DFT results

Task: estimate the r2SCAN meta-GGA result for a free-standing 0.44 nm diameter [100] nanowire of tantalum carbide [Fm$\bar{3}$m] (6 atoms per repeat, as Ta3C3, in a competing spin state with moments of up to 0.04 μB that sum to 0.08 μB).
Answer: energy above the non-magnetic state per 6-atom cell -0.005 eV